Calculated properties

crystal; symmetry; system; functional; remark; result
YAG (Y3Al5O12); -; substitutional As on the O site; hybrid DFT (HSE06); not checked against measurements; emission width at 300 K (hole capture at charge -1) 0.68 eV
SiCl2F2 surface species on a NiSi2(111) slab with silicon termination; -; -; rev-vdW-DF2; this method missed its lab check on binding energies; "harmonic free energy of adsorption at 10 Pa (200 °C) 0.88 eV; harmonic free energy of adsorption at 10 Pa (300 °C) 1.12 eV; harmonic free energy of adsorption at 10 Pa (400 °C) 1.35 eV"
amorphous In-Ga-Zn oxide (In:Ga:Zn = 1:1:4); -; "In atom (bonded to 6 O; 3.21 Å from the defect) at interstitial H (charge +1; as a hydroxyl; nearest metals In at 2.5 Å, Zn at 2.5 Å, Zn at 2.5 Å, Zn at 2.7 Å and In at 2.8 Å)"; DFT (r2SCAN); "not checked against measurements; a learned potential made the glass; includes a lasting rearrangement of the glass; without the cell's charged background, about 0.2 eV higher per unit of positive charge; with the core hole its sign may differ"; "initial-state In 1s binding-energy shift (relative to its element's mean in the defect-free film) -0.59 eV; initial-state In 1s binding-energy shift (relative to the same atom without the defect) -0.01 eV"
H_O substitution in the TaN(001)/amorphous SiO2/TaN(001) sandwich containing 4.0 extra O per nm²; -; 2.6 Å from the terminating plane of the electrode at interface 1, local bonding 1 Si + 1 Ta, density per area 8.0×10¹³ cm⁻²; DFT (PBEsol); "one site in one model; only its sign was checked against measurements"; shift of the electron barrier (positive if the effective work function rises) -0.19 eV
zinc-blende SiGe; F-43m, #216; complex of a F interstitial defect and a Ge-site vacancy, alloy with ordered site occupancy, spin-only moment 0 μ_B at charge state +1, 1 μ_B at charge state 0; DD-r2SCAN + one-dimensional multiphonon theory with HSE06 coupling; "the same atoms are lower as another defect; one charge is never the lowest (negative U); such values missed their lab check badly, and real capture can be far faster"; direct multiphonon capture cross-section at 300 K (hole capture at charge 0) 1.9e-14 cm²
reaction Mo(CH2CHCH2)4(g) + (CH3)3CNH2(g) → Mo(s) + 14/3 CH3CHCH2(g) + CH3CN(g); -; -; RPBE//rev-vdW-DF2; this method missed its lab check, putting depositions too far uphill; "electronic reaction energy -1.17 eV; reaction free energy with each gas at 1 bar (200 °C) -4.99 eV; reaction free energy with each gas at 1 bar (300 °C) -5.72 eV; reaction free energy with each gas at 1 bar (400 °C) -6.44 eV"
H-covered Si(001)-2×1, with one C atom just under the site; -; reaction SiCl2(g) + H* → SiHCl2* (insertion in a surface bond) at a surface Si atom, 2.36 nm² cell; r2SCAN+rVV10; -; "zero-point correction to the activation barrier (from the adsorbed state) -0.02 eV; zero-point correction to the transition-state energy (relative to the separated reactants) -0.01 eV; zero-point correction to the adsorption energy before reaction 0.01 eV; zero-point correction to the reaction energy (from the separated reactants to the product) 0.07 eV"
the gas-phase dissociation Nb(NtBu)(OH)⁻ → Nb(OH) + NtBu⁻; -; -; ωB97M-V//ωB97X-D3(BJ); "not checked against measurements; a ground state's spin is unsure"; dissociation energy at 0 K 5.81 eV
m-HfO2; -; O self-interstitial, most stable configuration of each charge state; DFT (r2SCAN); "the supercell may bias an open shell's anisotropy; not checked against measurements"; "slope of the formation energy with tensile biaxial strain in the (001) plane (charge +1, Fermi level at the valence band top) -27 meV/%; slope of the formation energy with tensile strain under uniaxial stress along [100] (charge +1, Fermi level at the valence band top) -24 meV/%"
Al(CH3)ClI* dissociation to Al(CH3)I* + Cl* on the Al3Sc(111) surface exposing both Al and Sc; -; -; harmonic transition-state theory on optB88-vdW//rev-vdW-DF2; the same calculation in rev-vdW-DF2 missed its lab check on barriers; "log10 of the forward rate constant in s⁻¹ (200 °C) 9.3; log10 of the forward rate constant in s⁻¹ (300 °C) 9.9; log10 of the forward rate constant in s⁻¹ (400 °C) 10.3; log10 of the backward rate constant in s⁻¹ (300 °C, per site at unit coverages) 9.9; log10 of the reaction probability per collision from the gas (300 °C) 0.0"
CHC* dissociation to C2* + H* on the HfN(100) surface exposing both Hf and N; -; -; RPBE//rev-vdW-DF2; the program warned about an electronic state; activation barrier from the adsorbed reactant 1.57 eV
a vacancy of Hf in free-standing monolayer 1T-HfSe2; -; -; r2SCAN+rVV10 + SOC; "the same atoms are lower as another defect; such values missed their lab check"; "transition level above valence band (+2/0) -0.64 eV; transition level below conduction band (+2/0) 1.42 eV; transition level relative to the vacuum level (+2/0) -6.35 eV"
Si2H6(ads) → 2 SiH3(ads) on NbSi2(10-12) with Si termination; -; -; optB88-vdW//rev-vdW-DF2; not checked against measurements; reaction energy (each species adsorbed separately) -1.01 eV
the aqueous cleavage of the Si-O bond of Si(OH)3-OSn(OH)3 (a cluster model of a silicate of Sn) by OH⁻; -; 3 further explicit waters, etchant at 1 mol/L, associative path; LC-ωPBE-D3(BJ)/SMD//B3LYP-D4; "this method missed its lab check; the metal has fewer neighbors than in many solids, so may react far more easily than its film; the metal may hold too few waters; forms with a further bridge, which can be much lower, were left out"; "Gibbs energy barrier at 25 °C (largest rise from the reactants or any minimum reached first) 92.0 kJ/mol; log10 of the Eyring rate per bond in s⁻¹ (25 °C, 1 mol/L of etchant) -3.3"
wurtzite CoO(0001) with 5.7 bridging OH per nm² (a model of cobalt's native oxide); -; tetraisopropoxohafnium adsorbed, 1.40 nm² cell, gas at 10 Pa; transition-state theory on optB88-vdW//r2SCAN+rVV10; "not checked against measurements; includes a rearrangement of the surface; this method nearly closes the oxide's gap"; log10 of the equilibrium fractional coverage by the intact molecule, ignoring reactions (250 °C) 0.0
isolated Kr⁰–Pt⁰ atom pair; -; lowest state found, E(AB) − E(A) − E(B); scalar-relativistic MP2; "not checked against measurements; lacks spin-orbit coupling, which matters here"; "interaction energy (1.8 Å apart) 4.196 eV; interaction energy (2 Å apart) 0.738 eV; interaction energy (2.2 Å apart) -0.321 eV; interaction energy (2.4 Å apart) -0.459 eV; interaction energy (2.6 Å apart) -0.315 eV"
cleavage of the Si-N bond in Si(NHSiH3)2(NH2)-NHSiH3 (a Si3N4 model cluster) by aqueous F⁻; -; with 3 extra explicit water molecules and 1 M etchant, via an associative route; r2SCAN-D4/SMD//B3LYP-D4; "this method missed its lab check; ωB97M-V's Si-N barriers are far below those from measured etch rates"; "Gibbs energy barrier at 25 °C (largest rise from the reactants or any minimum reached first) 69.8 kJ/mol; log10 of the Eyring rate per bond in s⁻¹ (25 °C, 1 mol/L of etchant) 0.6"
gas-phase reaction SF5 → SF4 + F; -; -; CCSD(T)//PBE0-D3(BJ); not checked against measurements; bond dissociation enthalpy at 298 K 156.8 kJ/mol
WSi2 (C11b), (114)[1-10] symmetric tilt GB, W on Si site; -; 1 antisite/0.82 nm²; RPBE; "not checked against measurements; the fracture surfaces are metastable"; Rice-Wang change in the work of separation per antisite atom (negative if embrittling) (antisite atom left where the cleavage finds it) 0.86 eV
amorphous indium gallium oxide with an atomic In:Ga ratio of 1:1; -; "O atom (bonded to 3 In and 1 Ga; 2.75 Å from the defect) at interstitial H (charge -1; as H on metal; nearest metals Ga at 1.7 Å, Ga at 2.2 Å, In at 2.3 Å, In at 2.9 Å and Ga at 3.1 Å)"; HSE06 on r2SCAN geometries; "such values missed their lab check; a learned potential made the glass; usually not the lowest form at this charge; includes a lasting rearrangement of the glass"; quadrupole coupling C_Q of ¹⁷O -2.81 MHz
process SBr(g) + e⁻ → S⁺(g) + Br(g) + 2e⁻; -; -; B2GP-PLYP-D3(BJ)//ωB97X-D3(BJ); not checked against measurements; thermochemical threshold energy at 0 K 12.66 eV
gaseous Sn(O)Me; -; name: methyloxotin; ωB97M-V//ωB97X-D3(BJ); -; "O 2p share of the extra electron's orbital in the relaxed anion 58 %; C 2p share of the extra electron's orbital in the relaxed anion 12 %; Sn 5s share of the extra electron's orbital in the relaxed anion 11 %; Sn 5p share of the extra electron's orbital in the relaxed anion 10 %; share of the extra electron's orbital in the relaxed anion that lies outside the free atoms' occupied shells 5 %; root-mean-square radius of the extra electron's orbital in the relaxed anion 2.0 Å"
zinc blende GaN with Er on 33.3% of the cation sites; -; stress-free, one quasi-random Ga32Er16N48 cell; DFT (r2SCAN); not checked against measurements; energy relative to the wurtzite phase 67.6 meV per formula unit
a single Au adatom at an A step (with a square microfacet) of Cu(111); -; -; transition-state theory on PBEsol with r2SCAN+rVV10's prefactor; "the same calculation in r2SCAN+rVV10 missed its lab check on barriers; only a scale, as the barrier is under 3 kT"; "rate per path of hopping on the terrace (25 °C) 8.7e+10 s⁻¹; rate per path of hopping on the terrace (100 °C) 1.5e+11 s⁻¹; rate per path of hopping on the terrace (250 °C) 2.6e+11 s⁻¹; rate per path of hopping on the terrace (400 °C) 3.7e+11 s⁻¹"